{"compound": "Sr3SeTe2", "space_group": "Immm", "system": "(001) surface, 13.8 Å film", "method": "AM05", "ionization energy [eV]": 4.07}